Simulation summary

At the LAK on r2SCAN geometries level, an H atom (neighbours Ga at 1.59 Å (which has 3 O), Ga at 1.93 Å (5 O); nearest O at 2.46 and 2.58 Å) at an O vacancy holding one H (charge -1; as H on metal; the missing O was bonded to 1 In and 3 Ga; nearest metals Ga at 1.8 Å, Ga at 2.0 Å, In at 2.5 Å, Ga at 2.5 Å and Ga at 3.1 Å) in amorphous In-Ga-Zn oxide (In:Ga:Zn = 1:4:1) (remark: such values missed their lab check, which had only other elements; a learned potential made the glass; metals trap two of the electrons, and in HSE06 such forms are almost never as stable as charge +1) shows a nuclear quadrupole coupling constant C_Q of ²H of 0.089 MHz and an EFG asymmetry parameter η of 0.12.
According to LAK on r2SCAN geometries, an H atom (of a hydroxyl; nearest O at 0.983 and 1.74 Å; its O has Zn at 1.93 Å (which has 4 O), Zn at 1.94 Å (4 O)) at interstitial H (charge +1; as a hydroxyl; nearest metals Zn at 2.4 Å, Ga at 2.5 Å, Zn at 2.5 Å, In at 2.9 Å and In at 3.1 Å) in amorphous In-Ga-Zn-O (In:Ga:Zn = 3:2:1) (remark: such values missed their lab check, which had only other elements; a learned potential made the glass) has a nuclear quadrupole coupling constant C_Q of ²H of 0.229 MHz and an EFG asymmetry parameter η of 0.09.
At the LAK on r2SCAN geometries level, an H atom (of a hydroxyl; nearest O at 0.969 and 1.94 Å; its O has Ga at 1.88 Å (which has 5 O), Ga at 1.98 Å (5 O)) at interstitial H (charge -1; as a hydroxyl; nearest metals Ga at 2.3 Å, Ga at 2.3 Å, Zn at 2.8 Å, Zn at 3.0 Å and In at 3.0 Å) in amorphous In-Ga-Zn-O (In:Ga:Zn = 1:2:1) (remark: such values missed their lab check, which had only other elements; a learned potential made the glass; metals trap two of the electrons, and in HSE06 such forms are almost never as stable as charge +1; includes a lasting rearrangement of the glass) shows a nuclear quadrupole coupling constant C_Q of ²H of 0.280 MHz and an EFG asymmetry parameter η of 0.08.
According to HSE06 on r2SCAN geometries, an H atom (neighbours Ga at 1.61 Å (which has 3 O), Zn at 1.80 Å (3 O); nearest O at 2.78 and 2.81 Å) at an O vacancy holding one H (charge -1; as H on metal; the missing O was bonded to 1 In, 1 Ga and 2 Zn; nearest metals Ga at 1.9 Å, Zn at 2.1 Å, In at 2.4 Å, Zn at 2.6 Å and In at 3.3 Å) in amorphous In-Ga-Zn-O (In:Ga:Zn = 1:1:4) (remark: such values missed their lab check, which had only other elements; a learned potential made the glass; it may ionize in a larger cell; metals trap two of the electrons, and in HSE06 such forms are almost never as stable as charge +1) has a nuclear quadrupole coupling constant C_Q of ²H of 0.071 MHz and an EFG asymmetry parameter η of 0.34.
According to LAK on r2SCAN geometries, an H atom (neighbours In at 1.78 Å (which has 4 O), In at 2.36 Å (5 O); nearest O at 2.45 and 2.60 Å) at an O vacancy holding two H (charge +2; as one H on metal and a hydroxyl; the missing O was bonded to 3 In and 1 Zn; nearest metals In at 2.0 Å, Zn at 2.3 Å, In at 2.4 Å, In at 2.8 Å and Zn at 2.8 Å) in amorphous In-Ga-Zn-O (In:Ga:Zn = 2:1:3) (remark: such values missed their lab check, which had only other elements; a learned potential made the glass) has a nuclear quadrupole coupling constant C_Q of ²H of 0.051 MHz and an EFG asymmetry parameter η of 0.20.
According to DFT (r2SCAN), an H atom (of a hydroxyl; nearest O at 1.000 and 1.64 Å; its O has Ga at 1.96 Å (which has 5 O), In at 2.17 Å (6 O), In at 2.64 Å (7 O)) at an O vacancy holding two H (charge +2; as one H on metal and a hydroxyl; the missing O was bonded to 1 In and 2 Ga; nearest metals Ga at 1.9 Å, In at 2.2 Å, Ga at 2.5 Å, Ga at 2.8 Å and Ga at 3.6 Å) in indium gallium oxide (amorphous, 1 In per 2 Ga) (remark: such values missed their lab check, which had only other elements; a learned potential made the glass) has a nuclear quadrupole coupling constant C_Q of ²H of 0.189 MHz and an EFG asymmetry parameter η of 0.12.
At the HSE06 on r2SCAN geometries level, an H atom (of a hydroxyl; nearest O at 0.991 and 1.64 Å; its O has Ga at 1.88 Å (which has 5 O), In at 2.16 Å (6 O), In at 2.63 Å (6 O)) at interstitial H (charge -1; as a hydroxyl; nearest metals Ga at 2.3 Å, Ga at 2.4 Å, In at 2.8 Å, In at 3.0 Å and In at 3.1 Å) in indium gallium oxide (amorphous, 3 In per 1 Ga) (remark: such values missed their lab check, which had only other elements; a learned potential made the glass; it may ionize in a larger cell; metals trap two of the electrons, and in HSE06 such forms are almost never as stable as charge +1) shows a nuclear quadrupole coupling constant C_Q of ²H of 0.209 MHz and an EFG asymmetry parameter η of 0.09.
At the HSE06 on r2SCAN geometries level, an H atom (of a hydroxyl; nearest O at 0.965 and 2.26 Å; its O has Ga at 1.95 Å (which has 5 O), Ga at 2.18 Å (5 O)) at interstitial H (charge -1; as a hydroxyl; nearest metals Ga at 2.6 Å, Ga at 2.7 Å, Ga at 2.8 Å, Ga at 2.9 Å and Ga at 3.0 Å) in amorphous In-Ga oxide (In:Ga = 1:5) (remark: such values missed their lab check, which had only other elements; a learned potential made the glass; metals trap two of the electrons, and in HSE06 such forms are almost never as stable as charge +1; includes a lasting rearrangement of the glass) shows a nuclear quadrupole coupling constant C_Q of ²H of 0.298 MHz and an EFG asymmetry parameter η of 0.03.
At the DFT (r2SCAN) level, an H atom (neighbours Zn at 1.64 Å (which has 2 O), In at 1.91 Å (6 O); nearest O at 2.35 and 2.39 Å) at an O vacancy with one H 2.3 Å away (charge -1; as H on metal; the missing O was bonded to 1 In and 2 Zn; the metals nearest to the vacant site are Zn at 1.5 Å, Zn at 1.6 Å, In at 1.8 Å, In at 3.0 Å and In at 3.7 Å) in indium zinc oxide (amorphous, 5 In per 1 Zn) (remark: such values missed their lab check, which had only other elements; a learned potential made the glass; it may ionize in a larger cell; metals trap two of the electrons, and in HSE06 such forms are almost never as stable as charge +1) shows a nuclear quadrupole coupling constant C_Q of ²H of 0.067 MHz and an EFG asymmetry parameter η of 0.34.
At the LAK on r2SCAN geometries level, an H atom (neighbours Ga at 1.55 Å (which has 4 O); nearest O at 2.47 and 2.57 Å) at interstitial H (charge -1; as H on metal; nearest metals Ga at 1.6 Å, In at 2.8 Å, In at 3.1 Å, In at 3.3 Å and Ga at 3.3 Å) in amorphous In-Ga-Zn oxide (In:Ga:Zn = 4:1:1) (remark: such values missed their lab check, which had only other elements; a learned potential made the glass; usually not the lowest form at this charge) shows a nuclear quadrupole coupling constant C_Q of ²H of 0.083 MHz and an EFG asymmetry parameter η of 0.04.
According to DFT (r2SCAN), an H atom (of a hydroxyl; nearest O at 1.016 and 1.56 Å; its O has Zn at 2.08 Å (which has 5 O), In at 2.10 Å (5 O), Zn at 2.22 Å (4 O)) at interstitial H (charge -1; as a hydroxyl; nearest metals Zn at 2.2 Å, In at 2.4 Å, Zn at 2.4 Å, Zn at 2.7 Å and Zn at 3.0 Å) in amorphous In-Ga-Zn-O (In:Ga:Zn = 1:1:2) (remark: such values missed their lab check, which had only other elements; a learned potential made the glass; it may ionize in a larger cell; metals trap two of the electrons, and in HSE06 such forms are almost never as stable as charge +1) has a nuclear quadrupole coupling constant C_Q of ²H of 0.160 MHz and an EFG asymmetry parameter η of 0.19.
At the DFT (r2SCAN) level, an H atom (neighbours Zn at 1.68 Å (which has 4 O), Zn at 1.80 Å (3 O); nearest O at 2.28 and 2.40 Å; H at 1.286 Å) at two interstitial H from a split H2 (charge 0; as one H on metal and a hydroxyl; the metals nearest to either H are Zn at 1.7 Å, Zn at 1.8 Å, Ga at 2.3 Å, Zn at 2.5 Å and In at 2.7 Å) in amorphous In-Ga-Zn-O (In:Ga:Zn = 1:3:6) (remark: such values missed their lab check, which had only other elements; a learned potential made the glass; the sign means little, as η is near 1) shows a nuclear quadrupole coupling constant C_Q of ²H of -0.048 MHz and an EFG asymmetry parameter η of 0.90.
At the LAK on r2SCAN geometries level, an H atom (of a hydroxyl; nearest O at 0.963 and 2.45 Å; its O has Ga at 1.92 Å (which has 5 O), Zn at 2.04 Å (5 O)) at interstitial H (charge -1; as a hydroxyl; nearest metals Zn at 2.5 Å, Ga at 2.5 Å, Ga at 2.5 Å, Ga at 2.6 Å and Ga at 2.8 Å) in gallium zinc oxide (amorphous, 5 Ga per 1 Zn) (remark: such values missed their lab check, which had only other elements; a learned potential made the glass; metals trap two of the electrons; includes a lasting rearrangement of the glass) shows a nuclear quadrupole coupling constant C_Q of ²H of 0.310 MHz and an EFG asymmetry parameter η of 0.04.
According to LAK on r2SCAN geometries, an H atom (neighbours Ga at 1.59 Å (which has 3 O), Zn at 2.18 Å (3 O); nearest O at 2.81 and 2.85 Å) at an O vacancy holding one H (charge -1; as H on metal; the missing O was bonded to 2 Ga and 1 Zn; nearest metals Ga at 1.9 Å, Zn at 2.1 Å, Ga at 2.6 Å, Zn at 3.0 Å and Zn at 3.1 Å) in gallium zinc oxide (amorphous, 1 Ga per 1 Zn) (remark: such values missed their lab check, which had only other elements; a learned potential made the glass; metals trap two of the electrons) has a nuclear quadrupole coupling constant C_Q of ²H of 0.073 MHz and an EFG asymmetry parameter η of 0.08.
According to LAK on r2SCAN geometries, an H atom (neighbours Zn at 1.74 Å (which has 3 O), Zn at 1.80 Å (4 O); nearest O at 2.66 and 2.77 Å) at an O vacancy holding one H (charge -1; as H on metal; the missing O was bonded to 1 In and 3 Zn; nearest metals Zn at 1.9 Å, Zn at 2.1 Å, Zn at 2.1 Å, In at 2.2 Å and Zn at 3.1 Å) in indium zinc oxide (amorphous, 1 In per 3 Zn) (remark: such values missed their lab check, which had only other elements; a learned potential made the glass; it may ionize in a larger cell; metals trap two of the electrons, and in HSE06 such forms are almost never as stable as charge +1) has a nuclear quadrupole coupling constant C_Q of ²H of 0.062 MHz and an EFG asymmetry parameter η of 0.05.
At the DFT (r2SCAN) level, an H atom (of a hydroxyl; nearest O at 0.962 and 2.61 Å; its O has Zn at 1.93 Å (which has 4 O), Zn at 2.00 Å (5 O)) at interstitial H (charge -1; as a hydroxyl; nearest metals Zn at 2.4 Å, Zn at 2.5 Å, In at 2.9 Å, Zn at 3.0 Å and In at 3.1 Å) in indium zinc oxide (amorphous, 1 In per 2 Zn) (remark: such values missed their lab check, which had only other elements; a learned potential made the glass; it may ionize in a larger cell; metals trap two of the electrons, and in HSE06 such forms are almost never as stable as charge +1; includes a lasting rearrangement of the glass) shows a nuclear quadrupole coupling constant C_Q of ²H of 0.319 MHz and an EFG asymmetry parameter η of 0.02.